DFT results

[r2SCAN+rVV10] α-cristobalite SiO2(101) with 4.9 single silanols per nm², band of the symmetric C-H stretch of CH3 bonded to N (4 modes per cell) at the reacting site after the step O-Mo(NMe2)3* → O-MoH(NMe2)2* + MeN=CH2 (earlier: Mo(NMe2)4 binds at O-H and loses NMe2 as HNMe2), 1.6 nm² cell (remark: such values missed their lab check in r2SCAN+rVV10; the product may have lower forms): harmonic wavenumber (intensity-weighted mean) = 2975 cm-1, anharmonic wavenumber (Morse estimate) = 2844 cm-1, harmonic wavenumber with D in place of H = 2136 cm-1
[rev-vdW-DF2] hydroxylated (-111) face of monoclinic-phase HfO2 with singly coordinated OH at 2.3 nm⁻² and bridging OH at 2.3 nm⁻², band of the symmetric Mo-F stretch of F bonded to Mo (one mode per cell) at the reacting site after the step O-H* + MoF6 → O-MoF5* + HF, 1.3 nm² cell (remark: such values missed their lab check in r2SCAN+rVV10; other bonds also changed, which the equation doesn't show; the product may have lower forms): harmonic wavenumber = 676 cm-1
[r2SCAN+rVV10] Ru(0001) (clean), band of the umbrella of CH3 bonded to N (mixed with the antisymmetric deformation of CH3 bonded to N; 7 modes per cell) at the reacting site after the step Ti(NMe2)4 → Ti(NMe2)3* + NMe2*, 1.0 nm² cell (remark: such values missed their lab check in r2SCAN+rVV10; the product may have lower forms): harmonic wavenumber (intensity-weighted mean) = 1432 cm-1, harmonic wavenumber with D in place of H = 1080 cm-1